Computed values

A magnesium interstitial defect in Al7BN8 in Cm, no. 8 (an ordered alloy) was studied in r²SCAN with HSE06 band edges (remark: a lower state may be missing; the guest may have taken a host atom's site; the carriers may be the host's own), where its zero phonon line (hole capture at charge +1) equals 2.90 eV, its relaxation energy (hole capture at charge +1) equals 1.31 eV and its emission width at 300 K (hole capture at charge +1) equals 0.78 eV.

Within PBEsol at r²SCAN's lattice, C on Si's site next to interstitial Li in alpha-quartz SiO2 in P3221 (charge 0, C1 symmetry, local vibrational mode: the 3rd highest of 3, in a phonon gap) (remark: its lab check passed, but had no case like this; may lie within the host's longitudinal optical band) is found to have a harmonic wavenumber of 869 cm-1.

Within transition-state theory on CCSD(T)//PBE0-D3(BJ), the gas-phase reaction IrHBr2 → IrBr + HBr (remark: not checked against measurements; the saddle lies below the separated products; spin-orbit coupling is treated only roughly; the program warned about an electronic state) is found to have a log10 of the high-pressure rate constant in s⁻¹ (200 °C) of -7.5, a log10 of the high-pressure rate constant in s⁻¹ (300 °C) of -3.4 and a log10 of the high-pressure rate constant in s⁻¹ (400 °C) of -0.4.

Within DLPNO-CCSD(T)/CBS//B3LYP-D4 plus ωB97M-V/SMD solvation, the transformation of H2SO4 plus Si(OH)3(NHSiH3) into SiH3(NH2) plus Si(OH)3(OS(O)2(OH)) under aqueous conditions (undissociated molecules at 1 mol/L in pure water, no explicit solvent) (remark: checked against only a few measurements) is found to have a Gibbs energy of reaction at 25 °C of -23.3 kJ/mol.

Within HSE06, a calcium substitutional on indium in bixbyite In2O3 (charge +1, spin 1, on the In site with 6 O at a mean 2.18 Å, about Ci symmetry, nucleus: Ca with 6 O at 2.28 to 2.37 Å, part of the defect, 2.37 Å from the atom with the most spin) (remark: a lower, rearranged state exists) is found to have a quadrupole coupling eQVzz/h of ⁴³Ca of -4.75 MHz, a field-gradient asymmetry η of 0.54, a net spin on the atom (in its Voronoi cell) of -0.006 electrons, a net s spin on the atom (in its PAW sphere) of -0.002 electrons and a net d spin on the atom (in its PAW sphere) of -0.004 electrons.

Within G0W0 from r²SCAN + r²SCAN relaxation energies, Pt on Ta's site in B-Ta2O5 in C2/c (remark: spin-orbit coupling matters here, and is left out; less sure for a partly filled d or f shell; the host's gap is unsure; not converged with the cell's size; not checked against measurements) is found to have a transition level above valence band (0/-1) of 1.25 eV.

Within PBEsol on rescaled r²SCAN geometries, a freestanding 0.68-nm-thick (110)-oriented thin film of Si2W in I4/mmm, no. 139 (3 atomic layers, 300 K, current along [1-1-1]) (remark: not checked against measurements) is found to have a ballistic conductance per width of 7.38 G₀/nm, a ballistic conductance per cross-sectional area of 0.840 ×10¹⁵ S/m², a ratio to the bulk's ballistic conductance per area of 5.01 and a ratio to the bulk's conductivity (at the same constant relaxation time) of 2.58.

Within r2SCAN, vacancy-mediated titanium diffusion in Mo2N in I4_1/amd, no. 141 (on Mo's site, paired with a vacancy of Mo) (remark: this method missed its lab check; the host's order may not be its lowest; the perfect host can distort, which makes this less sure; may not be converged with the cell's size; a lower path may be missing) is found to have an activation energy of diffusion at a fixed vacancy concentration of 2.97 eV.

The reaction Ru(EtCp)2 → C14H17Ru* + H* (by C-H scission; Ru(EtCp)2 = bis(ethylcyclopentadienyl)ruthenium) at a full inhibitor layer of pyridine (bound by pyridine → C5H4N* + ½ H2; 4.7 per nm²), less one molecule per cell, on clean (111) facet of Cu (1.48 nm² cell, gas at 10 Pa) was studied in transition-state theory on r²SCAN+rVV10 (remark: not checked against measurements; an unconfirmed saddle; assumes that the H is carried off; with estimated vibrations), where its log10 of the net rate per site in s⁻¹, ignoring competing reactions (150 °C) equals -12.5, its log10 of the net rate per site in s⁻¹, ignoring competing reactions (250 °C) equals -10.3 and its log10 of the net rate per site in s⁻¹, ignoring competing reactions (350 °C) equals -8.7.

Within a mean-field microkinetic model on optB88-vdW//rev-vdW-DF2 (worse than guessing on published processes), Ru growth on Ru(0001) by thermal ALD from dicarbonyl(cyclopentadienyl)(ethyl)ruthenium(II), NH3 and H2 dosed in that order (doses: 10 Pa for 2 s then 100 Pa for 10 s then 100 Pa for 10 s, with 5 s purges) (remark: this model missed its lab check; the model has no sink for the precursor's carbon, so any that stays limits growth; self-limited growth, with solid C favoured) is found to have a net Ru growth per cycle (400 °C) of 0.89 atoms/nm².

The reaction [C4H9S]* + Hf(NMe2)4 → NMe2* + [C4H9S]Hf(NMe2)3 (Hf(NMe2)4 = tetrakis(dimethylamido)hafnium) at a full inhibitor layer of butanethiol (bound by BuSH → C4H9S* + ½ H2; 6.1 per nm²), less one molecule per cell, on clean (0001) facet of Co (1.47 nm² cell, gas at 10 Pa) was studied in transition-state theory on r²SCAN+rVV10 (remark: not checked against measurements; an inhibitor lifts off the surface, over an unknown barrier; from a constrained structure, not a true saddle; the final products' energy is unknown; with estimated vibrations), where its log10 of the net rate per site in s⁻¹, ignoring competing reactions (150 °C) equals -45.0, its log10 of the net rate per site in s⁻¹, ignoring competing reactions (250 °C) equals -37.4 and its log10 of the net rate per site in s⁻¹, ignoring competing reactions (350 °C) equals -32.2.

C on Si's site in 3C-SiC in F-43m (in its lowest form at each charge) was studied in r2SCAN (remark: not checked against measurements), where its isotropic principal value of the elastic dipole (positive if it expands the crystal) (charge 0) equals -13.7 eV.

The tin–vacancy complex (Sn_Ga–V_O) in GaInO4Zn in P2/m, no. 10 (with its cations ordered, on the O site with 2 Ga + 2 Zn neighbours at a mean 1.99 Å, net spin 1 μB at charge +2 and 0 μB at charge +1) was studied in HSE06 (remark: one charge is never the lowest (negative U); the pair isn't bound at some charges), where its transition level above valence band (+2/+1) equals 1.00 eV and its transition level below conduction band (+2/+1) equals 2.02 eV.

the third intermediate in the aqueous cleavage of the Si-O bond of SiF3-OSi(OSiH3)3 (a cluster model of SiO2) by HF2⁻ (3 further explicit waters, etchant at 1 mol/L, associative path; at this point: adduct) was studied in ωB97M-V/SMD//B3LYP-D4, where its Si-O Wiberg bond order (bond to the leaving group) equals 0.37, its intrinsic atomic orbital charge on the central Si equals 2.01 e and its intrinsic atomic orbital charge on the leaving O equals -0.85 e.

Within HSE06 on r²SCAN geometries, an In atom (bonded to 6 O; 2.76 Å from the defect) at interstitial H (charge +1; as a hydroxyl; nearest metals In at 2.4 Å, In at 2.5 Å, Ga at 2.6 Å, In at 2.8 Å and In at 3.0 Å) in amorphous multicomponent oxide with In, Ga and Zn cations in a mole ratio of 2:1:1 (remark: such values missed their lab check, which had only other elements; a learned potential made the glass) is found to have a quadrupole coupling C_Q of ¹¹⁵In of 212 MHz.

Within ωB97M-V//r²SCAN+rVV10, the reaction O-[C5H13O2Si]* + HfCl4 → O-HfCl3* + [C5H13O2Si]Cl* at a full inhibitor layer of trimethoxy(propyl)silane (bound by Si(nPr)(OMe)3 + H* → SiC5H13O2* + CH4O; 2.0 per nm²), less one molecule per cell, on amorphous TiO2 with 4.1 OH per nm² (1.46 nm² cell) (remark: not checked against measurements; one patch of a glass that a learned potential made; other bonds change too) is found to have a reaction energy (from the separated reactants to the adsorbed products) of -0.63 eV.